DFT results

r2SCAN meta-GGA gives a Zn atom (bonded to 4 O; 3.61 Å from the defect) at an O vacancy holding one H (charge -1; as H on metal; the missing O was bonded to 1 In, 1 Ga and 2 Zn; nearest metals Zn at 1.7 Å, Zn at 1.8 Å, Ga at 1.8 Å, In at 2.6 Å and Zn at 3.3 Å) in amorphous InGaZnO<sub>4</sub> quenched at 270 K/ps (remark: not checked against measurements; a learned potential made the glass; it may ionize in a larger cell; metals trap two of the electrons, and in HSE06 such forms are almost never as stable as charge +1; without the cell's charged background, about 0.2 eV higher per unit of positive charge; with the core hole its sign may differ) an initial-state Zn 1s binding-energy shift (relative to its element's mean in the defect-free film) of -0.12 eV and an initial-state Zn 1s binding-energy shift (relative to the same atom without the defect) of 0.10 eV.